monoclinic Al6 Nb1 Ta1 in C2/m, neutral V$_\text{Al}$ (next to 8 Al, 3 Nb and 1 Ta), 24-atom cell, from the pure elements | DFT (PBE) (remark: doubtful: it includes the strain energy of another functional's geometry) | energy of formation: 2.6 eV
tetragonal Ge5 Si4 Sn1 in I-4, neutral V$_\text{Ge}$ (next to 4 Si), 40-atom cell, from the pure elements | DFT (PBEsol) | energy of formation: 3.4 eV
ilmenite LiNbO$_{3}$, neutral V$_\text{Nb}$, 40-atom cell, from the pure elements | DFT (r2SCAN) (remark: doubtful: it includes the strain energy of another functional's geometry) | energy of formation: 17.1 eV
Sb2SSeTe in R3m, neutral Se-on-Sb antisite (6-fold site), 35-atom cell, from the pure elements | PBE+D3(BJ) | energy of formation: 1.6 eV
NbFeSb in F-43m, neutral Sb vacancy, 24-atom cell, from the pure elements | DFT (PBEsol) | energy of formation: 6.1 eV
L11 PtCu in R-3m, neutral Pt$_\text{Cu}$, 32-atom cell, Pt-rich | DFT (PBE) | energy of formation: 0.0 eV
tetragonal Ga1 La1 O4 Sr1 in I4mm, neutral V$_\text{Ga}$, 35-atom cell, from the pure elements | DFT (PBEsol) | energy of formation: 8.5 eV
monoclinic Ge1 Si1 in Cm, neutral Si$_\text{i}$, 36-atom cell, Si-rich | DFT (r2SCAN) (remark: doubtful: it includes the strain energy of another functional's geometry) | energy of formation: 4.0 eV
trigonal Mo2 S1 Se2 Te1 in P3m1, neutral Mo$_\text{S}$, 24-atom cell, from the pure elements | DFT (LDA) (remark: doubtful: it includes the strain energy of another functional's geometry) | energy of formation: 5.7 eV
tetragonal BaTiO$_{3}$, neutral V$_\text{O}$ (next to 2 Ti), 30-atom cell, from the pure elements | SevenNet-0 (machine-learned potential) | energy of formation: 5.1 eV
WMo3S6Se2 in Pmm2, neutral S-on-Mo antisite (next to 2 S and 4 Se), 24-atom cell, from the pure elements | DFT (PBEsol) (remark: doubtful: it includes the strain energy of another functional's geometry) | energy of formation: 5.3 eV
rhombohedral Ga1 In3 O6 in R3, neutral In$_\text{i}$, 40-atom cell, from the pure elements | DFT (PBE) | energy of formation: 5.0 eV
PdCo3Si8 in Cmmm, neutral Si vacancy (next to 4 Co and 6 Si), 24-atom cell, from the pure elements | MACE-MPA-0 (machine-learned potential) | energy of formation: 1.7 eV
HfCl4 in P-1, neutral Cl vacancy (2-fold site), 30-atom cell, Cl-rich | PET-OMat-S+D3(BJ) (machine-learned potential) | energy of formation: 3.7 eV
TaReS2Te2 in Imm2, neutral S vacancy (next to 2 Re and 1 Ta), 24-atom cell, from the pure elements | DFT (PBE) (remark: doubtful: it includes the strain energy of another functional's geometry) | energy of formation: 3.7 eV
monoclinic N4 Na1 Sc1 Zn4 in P2/m, neutral V$_\text{Zn}$ (4-fold site), 30-atom cell, from the pure elements | DFT (PBEsol) | energy of formation: 2.3 eV
AlCu in R-3m, neutral Al-on-Cu antisite, 32-atom cell, Al-rich | PBE+D3(BJ) (remark: doubtful: it includes the strain energy of another functional's geometry) | energy of formation: -0.1 eV
hexagonal Al1 C2 Cd1 Ti4 in P-6m2, neutral Al$_\text{Cd}$, 32-atom cell, from the pure elements | PET-OMAD-S (machine-learned potential) | energy of formation: -0.4 eV
cubic In1 Te1 in Fm-3m, neutral V$_\text{In}$, 32-atom cell, In-rich | PET-MAD-S 1.6 (machine-learned potential) | energy of formation: 0.4 eV
PtPdSi2 in Pmn21, neutral Si interstitial, 32-atom cell, from the pure elements | PET-OMat-S (machine-learned potential) | energy of formation: 3.3 eV
monoclinic C3 Ge2 Si4 Sn1 in Cm, neutral C$_\text{Ge}$ (3-fold site), 30-atom cell, from the pure elements | WC (remark: doubtful: it includes the strain energy of another functional's geometry) | energy of formation: -1.6 eV
PdSe2 in Pa-3, neutral Pd vacancy, 24-atom cell, Pd-rich | SevenNet-0 (machine-learned potential) | energy of formation: 0.9 eV
CuAu-ordered AgInSe2 in P-4m2, neutral Ag-on-In antisite, 32-atom cell, from the pure elements | PBE+D3(BJ) | energy of formation: 1.9 eV
rhombohedral Ge1 Mg2 O6 Si1 in R3, neutral V$_\text{Ge}$, 40-atom cell, from the pure elements | SevenNet-0 (machine-learned potential) | energy of formation: 10.0 eV